Simulation summary

Calculations on the reaction Si-Si + NH3 → Si-NH2 + H-Si of one molecule with one Si-Si bond in amorphous SiOₓ with x = 1.75 (modelled as Si40O70) (at one 2.32 Å bond picked as typical, with the attacked Si bonded to 3 O and 1 Si, and the leaving Si to 2 O and 2 Si at angles of 106°, 106° and 117° to the bond, at the transition state) with r²SCAN+rVV10 (remark: the glass is a bond-switching model; the search may have missed a lower form) yield a Bader charge on the attacked Si atom of 3.23 e, a Bader charge on the leaving Si atom of 1.57 e, a Bader charge on the N atom of the molecule of -1.53 e and a Bader charge q(H) of the transferred atom of 0.35 e.
Calculations on the reaction Si-O + H2S → Si-SH + H-O of one molecule with one Si-O bond in organosilicate glass (SiCOH) with CH3/Si = 1/3 (Si30C10O55H30 model) (at one 1.6 Å bond picked as typical, with the attacked Si bonded to 4 O, and the leaving O to 2 Si at an angle of 145° to the bond, before the molecule comes) with r²SCAN+rVV10 (remark: the glass is a bond-switching model) yield a Bader charge on the attacked Si atom of 3.27 e and a Bader charge on the leaving O atom of -1.63 e.